Calculated properties

When Mg2Hf3Zn2 (space group Cmmm) is calculated with r2SCAN, the width of hyperbolic range is 0.00 eV and the mean interband ε2 from 800 to 2500 nm is 54.